crystal & symmetry & theory & result \\
\hline
CrCoIrPdPtZn3 & P4/nmm & r2SCAN & highest magnetic moment on any atom 2.86 μ_B; μ_0M_s 0.00 T; abs((N_↑ − N_↓)/(N_↑ + N_↓)) at EF 0.00 %; energy gain of the FM state over the most stable alternative spin configuration -69 meV per magnetic atom \\
MgWAg2 & P4/nmm & r2SCAN & D_calc 10.17 g/cm^3; formation energy ΔEcp relative to the most competing phases 262 meV atom⁻¹; E_coh per atom 3.71 eV/atom; DOS at EF 0.42 per eV per atom \\